At the HSE06 on r²SCAN geometries level, a Ga atom (bonded to 4 O; 3.45 Å from the defect) at interstitial H (charge -1; as a hydroxyl; nearest metals Ga at 2.4 Å, Ga at 2.5 Å, In at 2.5 Å, Ga at 3.3 Å and Ga at 3.5 Å) in In-Ga-Zn oxide (amorphous, 1:4:1 metal atomic ratio) (remark: such values missed their lab check; a learned potential made the glass; the structure isn't a minimum in HSE06; metals trap two of the electrons, and in HSE06 such forms are almost never as stable as charge +1; includes a lasting rearrangement of the glass) shows a quadrupole coupling C_Q of ⁷¹Ga of 7.4 MHz. According to r²SCAN, a Ga atom (bonded to 4 O; 2.06 Å from the defect) at an O vacancy (charge +2; the missing O was bonded to 1 In and 2 Ga; nearest metals Ga at 2.1 Å, In at 2.3 Å, Ga at 3.1 Å, Ga at 3.5 Å and In at 3.6 Å) in amorphous In-Ga-O with In:Ga = 1:5 (remark: such values missed their lab check; a learned potential made the glass; the sign means little, as η is near 1) has a quadrupole coupling C_Q of ⁷¹Ga of -23.4 MHz and a field-gradient asymmetry η of 0.93. According to r²SCAN, a Ga atom (bonded to 4 O; 3.95 Å from the defect) at interstitial H (charge -1; as a hydroxyl; nearest metals Ga at 2.5 Å, Zn at 2.5 Å, Ga at 2.5 Å, Ga at 2.7 Å and Ga at 2.8 Å) in amorphous Ga-Zn-O with Ga:Zn = 2:1 (remark: such values missed their lab check; a learned potential made the glass; metals trap two of the electrons) has a quadrupole coupling C_Q of ⁷¹Ga of 11.7 MHz and a field-gradient asymmetry η of 0.32. According to HSE06 on r²SCAN geometries, a Ga atom (bonded to 4 O at 1.81 to 1.85 Å) (the highest in coupling of 3 such) in amorphous Ga-Zn-O with Ga:Zn = 5:1 (undefected host, quenched structure no. 6) (remark: such values missed their lab check; a learned potential made the glass; the sign means little, as η is near 1) has a quadrupole coupling C_Q of ⁷¹Ga of 14.6 MHz. According to r²SCAN, a Ga atom (bonded to 4 O at 1.80 to 1.88 Å) (the higher in coupling of 2 such) in amorphous Ga-Zn-O with Ga:Zn = 1:1 (undefected host, quenched structure no. 6) (remark: such values missed their lab check; a learned potential made the glass; the sign means little, as η is near 1) has a quadrupole coupling C_Q of ⁷¹Ga of -10.7 MHz and a field-gradient asymmetry η of 0.92. According to LAK on r²SCAN geometries, a Ga atom (bonded to 5 O; 3.01 Å from the defect) at interstitial H (charge -1; as H on metal; nearest metals In at 1.8 Å, In at 1.9 Å, Ga at 2.6 Å, Ga at 3.0 Å and Ga at 3.1 Å) in amorphous In-Ga-O with In:Ga = 1:2 (remark: such values missed their lab check; a learned potential made the glass; usually not the lowest form at this charge; includes a lasting rearrangement of the glass) has a quadrupole coupling C_Q of ⁷¹Ga of 7.4 MHz. According to HSE06 on r²SCAN geometries, a Ga atom (bonded to 5 O; 2.70 Å from the defect) at interstitial H (charge -1; as a hydroxyl; nearest metals Ga at 2.4 Å, Ga at 2.5 Å, Ga at 2.7 Å, Ga at 2.9 Å and Ga at 3.2 Å) in Ga2O3 in the amorphous state (remark: such values missed their lab check; a learned potential made the glass; metals trap two of the electrons; includes a lasting rearrangement of the glass) has a quadrupole coupling C_Q of ⁷¹Ga of 19.7 MHz. According to r²SCAN, a Ga atom (bonded to 4 O at 1.81 to 1.92 Å) (the lower in coupling of 2 such) in amorphous In-Ga-Zn oxide (In:Ga:Zn = 2:3:1) (defect-free, quenched sample 8) (remark: such values missed their lab check; a learned potential made the glass) has a quadrupole coupling C_Q of ⁷¹Ga of 22.4 MHz and a field-gradient asymmetry η of 0.47.